crystal	space group	system	theory	remark	result
Mg6Sn5Bi	C2/m	-	DFT-r2SCAN	-	density of states within about 0.4 eV of the Fermi energy 0.380 states/eV per atom
antimony phosphide	P-1	neutral interstitial oxygen atom, antimony-rich, 36 atoms/cell	HSE06+D3(BJ)	doubtful: it includes the strain energy of another functional's geometry	defect formation energy -1.63 eV
ordered In0.5Ga0.5F3	P-31c	neutral indium-on-gallium antisite, supercell size: 48 atoms, reference: pure elements	DFT-PBEsol	-	defect formation energy 0.70 eV
SrCrF5	C2/c	chlorine at the fluorine position (site 3 of 3), 1 in every 20 substituted	PBEsol+DMFT	-	largest local d moment surviving at long times in the paramagnet 2.946 μB; maximum short-time (τ = 0) d-shell moment 3.042 μB